{"compound": "amorphous In-Ga oxide (In:Ga = 2:1)", "system": "In atom (bonded to 6 O; 3.53 Å from the defect) at an O vacancy holding two H (charge +2; as one H on metal and a hydroxyl; the missing O was bonded to 4 In; nearest metals In at 2.1 Å, In at 2.2 Å, In at 2.3 Å, In at 2.6 Å and In at 3.6 Å)", "method": "HSE06 on r2SCAN geometries", "remark": "such values missed their lab check, which had only other elements; a learned potential made the glass", "¹¹⁵In quadrupolar coupling constant C_Q [MHz]": -135}
{"compound": "amorphous InGaZnO4", "system": "In atom (bonded to 6 O; 4.00 Å from the defect) at an O vacancy holding one H (charge -1; as H on metal; the missing O was bonded to 2 Ga and 1 Zn; nearest metals Ga at 1.6 Å, Zn at 1.6 Å, Ga at 1.9 Å, Zn at 3.6 Å and Ga at 3.8 Å)", "method": "HSE06 on r2SCAN geometries", "remark": "such values missed their lab check, which had only other elements; a learned potential made the glass; metals trap two of the electrons, and in HSE06 such forms are almost never as stable as charge +1; includes a lasting rearrangement of the glass", "¹¹⁵In quadrupolar coupling constant C_Q [MHz]": 161}